Computed values

CoNi<sub>4</sub> (001) (C2/m, No. 12), t<sub>film</sub> = 10.5 Å by PBEsol → mean nearest-neighbor separation 2.395 Å, film thickness (nucleus to nucleus) 9.178 Å, smallest interatomic separation 2.364 Å